Calculated properties

Calculations on near-interface V_Si in a SiO$_2$/Si$_{0.75}$Ge$_{0.25}$(110) stack (Si$_{0.75}$Ge$_{0.25}$ strained to Si) (6.5 Å from interface 2 on the Si$_{0.75}$Ge$_{0.25}$ side, at a site with 2 Ge and 2 Si nearest neighbours) with TASK (remark: one site in one model; shallow levels aren't counted) yield an equilibrium charge state with E$_F$ = E$_{VBM}$ of Si$_{0.75}$Ge$_{0.25}$ of 0.00 e and a thermodynamically stable charge state at E$_F$ = E$_{CBM}$ in Si$_{0.75}$Ge$_{0.25}$ of -1 e.

Calculations on S on Si's site near the interface of pseudomorphic Si0.75Ge0.25 on Si(001) (3.4 Å into the Si from interface 1) with HSE06 (remark: one site in one model; shallow levels aren't counted) yield an equilibrium charge state with E$_F$ = E$_{VBM}$ of Si$_{0.75}$Ge$_{0.25}$ of 2 e and a thermodynamically stable charge state at E$_F$ = E$_{CBM}$ in Si$_{0.75}$Ge$_{0.25}$ of 0.00 e.